crystal & system & method & remark & result \\
\hline
α-cristobalite SiO$_{2}$(101) with a single-silanol density of 4.9 nm⁻² & band of the skeletal bend at C bonded to three C and Hf (3 modes per cell) at the reacting site after the step O-H* + Hf(MeCp)2Me(OMe) → O-Hf(MeCp)2(OMe)* + CH4, 1.6 nm² surface cell & rev-vdW-DF2 & not checked against measurements; the product may have lower forms & infrared intensity (per cell, field normal to the surface) 0.7 km/mol \\
otherwise H-covered Si(110) & band of the Si-H stretch of SiH bonded to Ge and two Si (one mode per cell) beside the reacting site before the step AsH3(g) → AsH2* + H* (at two bonded surface atoms (bare Ge and bare Ge)), 1.3 nm² cell & DFT-PBEsol & not checked against measurements; rough, from few k-points & infrared intensity (per cell, summed over both in-plane directions) 77 km/mol \\
(0001)-oriented β-Si$_{3}$N$_{4}$ with 6.0 NH$_{2}$ and 6.0 NH surface species per nm² & band of the rock of NH2 bonded to Si (the lower in wavenumber of 2 such; one mode per cell) at the reacting site after the step Ru(chd)(CO)3 → Ru(chd)(CO)2* + CO (chd = 1,3-cyclohexadiene), 1.5 nm² surface cell & rev-vdW-DF2 & not checked against measurements; the product may have lower forms & infrared intensity (per cell, field normal to the surface) 1.1 km/mol \\
hydroxylated α-Al$_{2}$O$_{3}$(0001) slab bearing 15.3 bridging OH per square nanometer of surface & band of the bend of OH bonded to two Al (the highest in wavenumber of 4 such; one mode per cell) at the reacting site after the step O-SiMe3* + ZnEt2 → O-ZnEt* + SiMe3Et (earlier: SiMe3(NMe2) binds at O-H and loses NMe2 as HNMe2), 1.4 nm² surface cell & r2SCAN+rVV10 & not checked against measurements; the product may have lower forms & infrared intensity (per cell, field normal to the surface) 14 km/mol \\
clean Ru(0001) surface & band of the symmetric W-F stretch of F bonded to W (one mode per cell) at the reacting site after the step WF5* → WF4* + F* (earlier: WF6 dissociates at its bond to F), 1.0 nm² surface cell & r2SCAN+rVV10 & not checked against measurements; the product may have lower forms & infrared intensity (per cell, field normal to the surface) 60 km/mol \\
amorphous InGaZnO$_{4}$ surface with 6.9 OH groups per nm² & band of the bend of OH bonded to Ga and In (the higher in wavenumber of 2 such; one mode per cell) at the reacting site after the step O-Si(SiCl3)Cl2* + H2O → O-Si(SiCl3)Cl(OH)* + HCl (earlier: Si2Cl6 binds at O-H and loses Cl as HCl; SiCl3 = trichlorosilyl), 1.2 nm² surface cell & r2SCAN+rVV10 & not checked against measurements; one small patch, and a learned potential made the glass; the product may have lower forms & infrared intensity (per cell, field normal to the surface) 4.5 km/mol \\